## intermetallic LaCu₂Ga (space group No. 166)
LAK results
N(E) within ~0.2 eV of EF: 0.642 states/eV per atom
avg. Fermi velocity vF: 4.509 10⁵ m/s